{"compound": "bare AlN(10-10)", "system": "surface Al atom (bonded to 3 N, and to Cl of the adsorbate; level with the adsorbate-free surface's top heavy atom) beside reacted SiH2Cl2 (split into ClH2Si (on Al and N) and Cl (on Al)), coverage 1.08 per nm²", "method": "HSE06 ΔSCF on r²SCAN+rVV10 geometries", "remark": "its lab check passed, but had no case like this; its calibration, in a metal, may not carry over; other products may be lower", "BE(Al 2p3/2) relative to E_vac of the surface prior to adsorption (single-line experimental calibration) [eV]": 78.68}
{"compound": "CH3-terminated amorphous SiO2 (4.1 Si-CH3 nm⁻²)", "system": "Al atom (bonded to 3 Cl, and to O of the surface) of intact adsorbed AlCl3, coverage 0.69 per nm²", "method": "r²SCAN ΔSCF on r²SCAN+rVV10 geometries", "remark": "its lab check passed, but had no case like this; one small patch, and a learned potential made the glass; its calibration, in a metal, may not carry over", "BE(Al 2p3/2) relative to E_vac of the surface prior to adsorption (single-line experimental calibration) [eV]": 80.12}
{"compound": "a-Al2O3 functionalized with OH at 7.2 groups/nm²", "system": "surface Al atom (bonded to 5 O, and to O of the adsorbate; 1.9 Å below the adsorbate-free surface's top heavy atom) beside intact adsorbed SiMe3(OMe), coverage 0.90 per nm²", "method": "r²SCAN ΔSCF on r²SCAN+rVV10 geometries", "remark": "its lab check passed, but had no case like this; one small patch, and a learned potential made the glass; the surface is metastable, as it has a lower form; its calibration, in a metal, may not carry over", "BE(Al 2p3/2) relative to E_vac of the surface prior to adsorption (single-line experimental calibration) [eV]": 79.94}
{"compound": "clean NiAl(110) surface", "system": "surface Al atom (bonded to 6 Ni and 2 Al, and to Cl of the adsorbate; 0.2 Å above the adsorbate-free surface's top heavy atom) beside intact adsorbed AlMe2Cl, coverage 1.08 per nm²", "method": "r²SCAN ΔSCF on r²SCAN+rVV10 geometries", "remark": "its lab check passed, but had no case like this; its calibration, in a metal, may not carry over", "Al 2p3/2 XPS peak position on a Fermi-referenced binding-energy scale calibrated with one measured line [eV]": 72.88}
{"compound": "β-Si3N4(0001) with 6.0 NH2 and 6.0 NH per nm²", "system": "Al atom (in AlCl2H5HfN3; bonded to 2 N and 2 Cl) of the adsorbed product of the step Hf-N-H* + AlCl3 → Hf-N-AlCl2* + HCl (earlier: HfCl4 binds at N-H and loses Cl as HCl, then NH3 replaces the grafted group's Cl with NH2, releasing HCl (three times)), coverage 0.67 per nm²", "method": "HSE06 ΔSCF on r²SCAN+rVV10 geometries", "remark": "its lab check passed, but had no case like this; its calibration, in a metal, may not carry over; the product may have lower forms", "BE(Al 2p3/2) relative to E_vac of the surface prior to adsorption (single-line experimental calibration) [eV]": 77.39}
{"compound": "clean RuAl(110) surface", "system": "surface Al atom (bonded to 6 Ru and 4 Al, and to Cl of the adsorbate; 0.1 Å below the adsorbate-free surface's top heavy atom; one of 2 alike) beside reacted InCl3 (split into ClIn (on Ru) and 2 × Cl (on Al and Ru)), coverage 1.00 per nm²", "method": "PBEsol ΔSCF on r²SCAN+rVV10 geometries", "remark": "its lab check passed, but had no case like this; its calibration, in a metal, may not carry over; other products may be lower", "Al 2p3/2 XPS peak position on a Fermi-referenced binding-energy scale calibrated with one measured line [eV]": 72.31}
{"compound": "bare TiSi2 (001) substrate (C54 phase)", "system": "Al atom (in AlCl3; bonded to 3 Cl, and to 2 Si and 2 Ti of the surface) of reacted AlCl3 (inserted into a surface bond), coverage 0.64 per nm²", "method": "PBEsol ΔSCF on r²SCAN+rVV10 geometries", "remark": "its lab check passed, but had no case like this; the thin slab distorts; the surface is metastable, as it has a lower form; its calibration, in a metal, may not carry over; other products may be lower", "Al 2p3/2 XPS peak position on a Fermi-referenced binding-energy scale calibrated with one measured line [eV]": 74.30}
{"compound": "bare Al(111)", "system": "surface Al atom (bonded to 6 Al, and to Cl of the adsorbate; 0.3 Å above the adsorbate-free surface's top heavy atom) beside the adsorbed product of the step HfCl4 → HfCl3* + Cl*, coverage 0.91 per nm²", "method": "r²SCAN ΔSCF on r²SCAN+rVV10 geometries", "remark": "its lab check passed, but had no case like this; the product may have lower forms", "Al 2p3/2 XPS peak position on a Fermi-referenced binding-energy scale calibrated with one measured line [eV]": 73.02, "ΔEB(Al 2p3/2) relative to the substrate line [eV]": 0.37, "initial-state term of ΔEB(Al 2p3/2) relative to the substrate line [eV]": 0.26, "final-state contribution to the Al 2p3/2 core-level shift relative to the substrate peak [eV]": 0.11}
{"compound": "bare Si(100) in the p(2×2) buckled-dimer reconstruction", "system": "Al atom (bonded to 2 C and Cl, and to Si of the surface) of intact adsorbed AlMe2Cl, coverage 0.85 per nm²", "method": "r²SCAN ΔSCF on r²SCAN+rVV10 geometries", "remark": "its lab check passed, but had no case like this; partly dissociated, with a bond stretched by over 18%; its calibration, in a metal, may not carry over; at best metastable, as a reacted form is lower", "BE(Al 2p3/2) relative to E_vac of the surface prior to adsorption (single-line experimental calibration) [eV]": 77.99}
{"compound": "gaseous tris(dimethylamido)aluminium dimer ([Al(NMe2)3]2)", "system": "Al atom (bonded to 4 N; one of 2 alike), isolated molecule", "method": "r²SCAN ΔSCF on r²SCAN+rVV10 geometries", "remark": "its lab check passed, but lacked some of these elements; its calibration, in a metal, may not carry over", "vacuum-referenced Al 2p3/2 core-level binding energy calibrated against one experimental peak [eV]": 78.37}